Calculated properties

formula; system; theory; shortest bond length between an Si atom of the adsorbate and an Co atom of the surface [Å]
SiF2 adsorbed on bare CoSi2(111), ending in a Si-Co-Si trilayer; coverage 0.91 per nm², intact; rev-vdW-DF2; 2.17